Task: estimate the optB88-vdW//r²SCAN+rVV10 result for the reaction Ru(EtCp)2 → C14H17Ru* + H* (by C-H scission; Ru(EtCp)2 = bis(ethylcyclopentadienyl)ruthenium) at a full inhibitor layer of bis(dimethylamino)dimethylsilane (bound by SiMe2(NMe2)2 → SiC6H17N2* + ½ H2; 2.0 per nm²) on clean molybdenum (110) surface (1.54 nm² cell) (remark: not checked against measurements; the inhibitors move aside, over an unknown barrier).
Answer: reaction energy with the products still adsorbed, referenced to the separated reactants -0.89 eV

Task: estimate the rev-vdW-DF2 result for SiHCl2 adsorbed on Ru(0001).
Answer: net QTAIM charge on the adsorbate 0.01 e, ΔΦ_ads at an area of 1.02 nm² per adsorbate 0.04 eV and highest harmonic vibrational frequency of the adsorbate 1767 cm-1

Q: What does DFT (r2SCAN) give for vacancy-assisted diffusion of substitutional copper on tungsten sites in bcc W (path: the lowest for long-range travel) (remark: the same calculation in PBEsol missed its lab check)?
A: The lowest principal component of the activation elastic dipole tensor, transition state minus the orientation average of the ground state (positive if the crystal expands) is -5.0 eV, the ΔP2 (ΔP1 ≤ ΔP2 ≤ ΔP3), principal values of the saddle-point elastic dipole minus the orientation-averaged ground-state dipole, positive = expansive is 2.5 eV and the maximum eigenvalue of the elastic dipole difference P_saddle − ⟨Pgs⟩, with ⟨ ⟩ the average over orientations (positive = expansive) is 3.2 eV.

Task: estimate the r²SCAN+rVV10 result for calcium- and zirconium-codoped wurtzite AlN, with 16.7% and 16.7% of cation sites occupied, respectively ((0001) film at -1% biaxial strain, one quasi-random Al32Ca8Zr8N48 cell, single domain) (remark: this method missed its lab check).
Answer: d33,f (clamped film, out-of-plane) 6.69 pm/V

Task: estimate the B2GP-PLYP-D3(BJ)//ωB97X-D3(BJ) result for the gas-phase dissociation SnH2Me2 → SnHMe2 + H (remark: not checked against measurements).
Answer: bond dissociation energy (BDE) at 0 K 3.16 eV

Q: What does DFT (PBEsol) give for TaN in Fm-3m (in shear on (110) along [1-10], other stresses relaxed) (remark: not checked against measurements; in r2SCAN the structure is unstable, or nearly so, even before it's strained; earlier instabilities weren't tested)?
A: The shear strain (engineering) at peak stress is 16 %.

Q: What does DFT (r2SCAN) give for Si on N's site in wurtzite AlN in P63mc (net spin 0 μB at charge +5 and 1 μB at charge +4, in a metastable form at charge +4) (remark: the same atoms are lower as another defect; it has rearranged away from the named sites; one charge is never the lowest (negative U); an unsure charge correction; such values missed their lab check)?
A: The Franck–Condon energy EFC in final charge state +5, from the ground-state geometry of initial charge state +4 is 2.00 eV and the Franck–Condon energy EFC in final charge state +4, from the ground-state geometry of initial charge state +5 is 1.45 eV.

Q: What does r²SCAN-D4//ωB97X-D3(BJ) give for the gas-phase dissociation AlCl(OSiMe3) → Al(OSiMe3) + Cl (remark: not checked against measurements)?
A: The bond dissociation energy (BDE) at 0 K is 3.30 eV.

Task: estimate the LDA on r²SCAN+rVV10 geometries result for a shorted SrIrO3(001)/BaTiO3(001)/SrIrO3(001) MFM stack (tetragonal P4mm ferroelectric, IrO2 electrode termination) (17 cation planes thick, ending in BaO, cubic perovskite SrIrO3 strained to fit the film, abrupt single-domain model) (remark: the same calculation in HSE06 missed its lab check; a band edge is near the Fermi level in r2SCAN+rVV10, so carriers may spill into the film).
Answer: electron barrier height for polarization directed away from the interface 0.63 eV, electron barrier height for polarization directed toward the interface -0.06 eV, EF − EV at the interface that the polarisation points away from 1.12 eV and hole Schottky barrier height with polarization pointing toward the interface 1.82 eV

Task: estimate the DFT (r2SCAN) result for an O atom (bonded to 1 Ga and 3 Zn; 3.74 Å from the defect) at interstitial H (charge +1; as a hydroxyl; nearest metals Zn at 2.5 Å, Zn at 2.6 Å, In at 2.7 Å, In at 2.8 Å and Ga at 2.9 Å) in a-In–Ga–Zn–O with cation ratio In:Ga:Zn = 1:1:2 (remark: not checked against measurements; a learned potential made the glass; includes a lasting rearrangement of the glass; without the cell's charged background, about 0.2 eV higher per unit of positive charge; with the core hole its sign may differ).
Answer: initial-state ΔBE(O 1s) vs. the O mean in the defect-free film -0.06 eV and initial-state contribution to the O 1s binding energy shift, referenced to the same atom with no defect present 0.11 eV

Q: What does r²SCAN-D4//ωB97X-D3(BJ) give for gaseous Ni(dmamp)2 (name: bis(1-dimethylamino-2-methyl-2-propoxo)nickel) (remark: not checked against measurements)?
A: The vertical IE is 5.91 eV, the first adiabatic ionization energy is 5.64 eV, the electron affinity E(optimized neutral) − E(optimized anion) is 0.06 eV and the vertical detachment energy of the anion is 0.66 eV.

Task: estimate the DD-PBE0 on HSE06 geometries result for a nickel substitutional on hafnium (Ni_Hf) in monoclinic HfO2 (charge 0, spin 1, about C1 symmetry, nucleus: Ni with 6 O at 1.86 to 2.18 Å, part of the defect and with the most spin) (remark: transition-metal guests' couplings missed their lab check; the ground state is unsure; much of the isotropic part may be the PAW potential's error; the orbital term is left out, and may be large).
Answer: isotropic component of the nickel-61 hyperfine tensor 22.6 MHz

Task: estimate the rev-vdW-DF2//r²SCAN+rVV10 result for H2O adsorbed on a full inhibitor layer of trimethoxy(propyl)silane (bound by Si(nPr)(OMe)3 + H* → SiC5H13O2* + CH4O; 2.0 per nm²) on a-TiO2 with a surface OH coverage of 4.1 per nm² (1.46 nm² cell) (remark: r2SCAN+rVV10 missed its lab check on layers' densities and losses; one patch of a glass that a learned potential made; the reference surface relaxed to a lower form).
Answer: adsorption energy for molecular (undissociated) adsorption, negative if favourable -0.75 eV

Task: estimate the PBE0-D3(BJ) result for the gas-phase reaction LaF3 + NH3 → LaF2(NH2) + HF (remark: not checked against measurements).
Answer: ΔH_rxn at 298 K 136.7 kJ mol⁻¹ and reaction entropy at 298 K and 1 bar 5 J/(mol K)

Task: estimate the PBEsol on rescaled r²SCAN geometries result for the Cu-B pair (Cu on Al's site and interstitial B) in Al in Fm-3m (108-site supercell, 2.11 Å apart, sharing no host neighbours, B beside 5 Al) (remark: not checked against measurements; takes r2SCAN's k-mesh correction, which is too large for this functional; may not be converged with the k-mesh).
Answer: binding energy Eb (positive values indicate an attractive interaction) 0.036 eV

Q: What does r²SCAN with semicore states give for an O atom (bonded to 2 In and 1 Ga at 1.82 to 2.15 Å) (the higher in coupling of 2 such) in In-Ga-O in the amorphous phase (In:Ga at. ratio 1:1) (defect-free, quenched sample 1) (remark: such values missed their lab check; a learned potential made the glass)?
A: The ¹⁷O QCC (C_Q) is 5.69 MHz.